Computed values

We ran DD-PBE0 on HSE06 geometries on a magnesium dopant on an aluminum site in alpha-Al₂O₃ (R3̄c, rhombohedral) (charge +1, spin 1, about C1 symmetry, nucleus: Al with 6 O at 1.83 to 1.99 Å, 6.6 Å from the atom with the most spin) (remark: the isotropic part lacks core polarization) and found that its a_iso(²⁷Al) is -12.3 MHz and its ²⁷Al dipolar hyperfine coupling b (A∥ = a_iso + 2b) is 0.48 MHz.
When C on N's site next to Mg on Al's site in wurtzite AlN (P63mc) (charge +1, spin 1/2, about C1 symmetry, nucleus: Al with 3 N at 1.86 to 1.88 Å and 1 C at 1.93 Å, 1.93 Å from the atom with the most spin) is calculated with DD-PBE0 on HSE06 geometries (remark: this charge is never the stable one; the isotropic part lacks core polarization), the a_iso(²⁷Al) is -24.9 MHz and the ²⁷Al dipolar hyperfine coupling b (A∥ = a_iso + 2b) is -0.46 MHz.